Simulation summary

| Crystal | Space group | System | Method | Remark | Result |
|---|---|---|---|---|---|
| Li$_6$AsPO$_8$ | P23, no. 195 | - | vdW-DF | - | formation energy from the elements -2.18 eV/atom |
| ordered In$_{0.75}$Ga$_{0.25}$S | - | 2D sheet, -0.5% in-plane biaxial strain | r²SCAN | - | CBM effective mass 0.30 m0 |
| HfZr$_2$MoC$_2$N$_2$ | Cm, no. 8 | ε$_{biax}$ = +0.75% in the (001) plane | MACE-MPA-0 (machine-learned potential) | - | volume 12.3 Å³ per atom |
| 1T-HfS$_2$ | P$\bar{3}$m1, no. 164 | - | PET-OMat-S+D3(BJ) (machine-learned potential) | - | volume 21.5 Å³ per atom |
| CoAgP$_4$ | P2$_1$/c, no. 14 | - | vdW-DF-cx | - | volume 15.0 Å³ per atom |
| ordered Mg$_{0.5}$Zn$_{0.5}$O | R$\bar{3}$m, no. 166 | -0.75% axial strain in the [0001] direction | PET-OMat-S+D3(BJ) (machine-learned potential) | - | elastic strain energy 0.468 meV per atom; σ$_{uniaxial}$ (tensile > 0) -2.020 GPa |
| Zr$_3$SnS$_8$ | - | 2D sheet | HSEsol | - | calculated E$_g$ (direct) 0.769 eV |
| NbTi$_3$Si$_2$Ge$_2$ | Pmmm, no. 47 | - | PBE | - | volume 15.8 Å³ per atom |
| B2 TaRu | - | - | LDA+SOC | - | electronic DOS in a window of about ±0.2 eV centered on the Fermi energy 1.436 states/eV per atom; average Fermi velocity 3.334 10⁵ m/s |
| ordered Mg$_{0.875}$Zn$_{0.125}$O | P2/m, no. 10 | under 4.5 GPa pressure | PBE | - | hole conductivity effective mass (directional harmonic mean) 2.463 m0 |
| LaBiSe$_2$Cl$_2$ | P4mm, no. 99 | - | LDA (VWN) | doubtful | calculated band gap 0.77 eV |
| Sn$_2$O$_3$ | Cmcm, no. 63 | - | PBE | - | calculated E$_g$ (direct) 1.767 eV |